| Compound | Space group | System | Theory | Remark | Result |
|---|---|---|---|---|---|
| tetragonal PtCuAl2 | P4mm | - | WC | doubtful: it includes the strain energy of another functional's geometry | E_f -0.56 eV per atom |
| rhombohedral ordered LiTa0.5Nb0.5O3 | R3 | +1% (0001) biaxial strain | GGA-PBE | - | length of lattice vector a 5.241 Å; unit-cell edge length c 13.88 Å; ρ 5.790 g/cm^3; mean nearest-neighbour distance 1.949 Å; minimum distance from Ta to its nearest neighbors 1.915 Å; distance from tantalum to the furthest atom in its first coordination sphere 2.117 Å |
| orthorhombic ordered Hf0.25Ti0.75O2 | C222 | - | r²SCAN | - | volume per atom 12.1 Å³ per atom |
| ZrSnS4 | - | sheet, +2.4% in-plane uniaxial strain perpendicular to the shortest lattice vector | r²SCAN | - | length of lattice vector a 3.653 Å; unit cell dimension b 6.596 Å; mean nearest-neighbour distance 2.557 Å; thickness between the outermost atoms 2.871 Å; minimum distance from S to its nearest neighbors 2.554 Å; distance from sulfur to the furthest atom in its first coordination sphere 2.655 Å |